Computed values

- TiW7 (Im-3m, #229), dilute Si impurity: r2SCAN (remark: it replaces W) solution enthalpy at the solid solubility limit 1.93 eV, solute relaxation volume -2.4 Å³ per solute atom
- Ta9VO25 (I-4, #82), vanadium interstitial, optimal growth conditions for forming the defect: r2SCAN with HSE06 band edges (remark: further charges may be stable) ΔEf(q = +5) with the Fermi energy at the VBM -9.57 eV, ΔEf(q = +4) with the Fermi energy at the VBM -8.90 eV, ΔEf(q = +3) with the Fermi energy at the VBM -6.99 eV, ΔEf(q = +2) with the Fermi energy at the VBM -3.63 eV, ΔEf(q = +1) with the Fermi energy at the VBM 0.20 eV
- Sr2GaAlSe5 (Cmc2_1, #36), Ga-site Fe: HSE06 transition level ε(0/-1) measured from the VBM 1.01 eV, transition level ε(0/-1) measured down from the CBM 1.26 eV
- CaLa2PtO6 (P2_1/c, #14), (10-1) face, terminated by O over O, O and La, from the bulk band edges: HSE06 CBM depth below vacuum 1.5 eV
- AuSeO3 (P-1), F on O's site, site 2i at 0.39 0.06 0.82, in equilibrium with the phases into which the crystal would decompose: r2SCAN+rVV10 with HSE06 band edges ΔEf(q = +1) with the Fermi energy at the VBM 0.02 eV, ΔEf(q = 0) with the Fermi energy at the VBM 1.19 eV, ΔEf(q = -1) with the Fermi energy at the VBM 2.77 eV
- Si-I, substitutional Sn impurity paired with a Si interstitial: r2SCAN transition level ε(+2/0) measured from the VBM 0.52 eV, transition level ε(0/-1) measured from the VBM 0.81 eV
- chalcopyrite BeSiP2, P-site O: HSE06 (remark: further charges may be stable) transition level ε(+1/-1) measured from the VBM 1.52 eV, transition level ε(+1/-1) measured down from the CBM 0.35 eV
- NaErO2 (C2/c), Na on Er's site, site 4e at 0 0.31 0.25: HSE06 (remark: further charges may be stable; 4f levels left out) transition level ε(-1/-2) measured from the VBM 1.03 eV, transition level ε(-1/-2) measured down from the CBM 4.84 eV
- SnS1.889Te0.111 (P-3m1), random alloy: r2SCAN+rVV10 mixing energy per atom (ΔE_mix) 10.7 meV/atom, enthalpic interaction parameter 0.307 eV per shared site, D_calc 4.50 g cm⁻³, excess volume over the linear Vegard interpolation between end members 1.1 %
- Au3NbTe4 (P-43m, #215), Te interstitial, optimal growth conditions for forming the defect: r2SCAN+rVV10 with HSE06 band edges ΔEf(q = +2) with the Fermi energy at the VBM 1.86 eV, ΔEf(q = +1) with the Fermi energy at the VBM 2.22 eV, ΔEf(q = 0) with the Fermi energy at the VBM 2.22 eV, ΔEf(q = -1) with the Fermi energy at the VBM 3.11 eV, ΔEf(q = -2) with the Fermi energy at the VBM 4.87 eV
- rutile MnF2, (100) face, terminated by F over Mn: r2SCAN+U outward relaxation of surface F atoms relative to the slab center -0.01 Å
- BaV2O6 (C2/m, #12), (20-1) face, terminated by O over V, from the bulk band edges: HSE06 ionization energy 9.4 eV
- clinobarylite (BaBe2Si2O7), Ba-site K: r2SCAN with HSE06 band edges (remark: further charges may be stable) ZPL energy for electron capture by the 0 charge state 6.01 eV, dFC (electron capture, initial charge state 0) 1.36 eV, mean phonon energy of the q → q − 1 electron-capture transition with q = 0 89 meV, lower bound on the HR factor for electron capture at charge 0 15.3, classical NMP barrier (e⁻ capture, initial charge state 0) 3.97 eV, Eem (radiative e⁻ capture, initial charge 0) 4.65 eV
- CuInS2 (Pna2_1, #33), (010) face, terminated by S over CuIn, from the bulk band edges: r2SCAN CBM depth below vacuum 4.8 eV; vs experiment: CuInS2 (chalcopyrite, I-42d): electron affinity = 4.04 eV
- YZnAsO (P4/nmm, #129), (001) face, terminated by half a layer of Zn over As, from the bulk band edges: HSE06 ionization energy 4.9 eV
- SrAuAl2 (Cmcm), (001) surface, ending in Al over SrAu: r2SCAN direction-averaged surface stress (tensile positive) 0.2 N/m